Computed values

## ScW2Tc3 (P4/mmm)
r2SCAN results
DOS at EF: 0.31 per eV per atom